Simulation summary

formula; symmetry; system; method; ΔH_sol(Sr) [eV]; Sr dissolution enthalpy under solute-saturated conditions [eV]; Sr-induced volume change per dopant atom [Å3]
Ru5Rh; Cm; isolated Sr solute atom; r2SCAN meta-GGA; 3.99; 4.77; 11.9
MgZr2N; R-3m; dilute Sr solute; r2SCAN meta-GGA; 1.58; 2.08; 9.4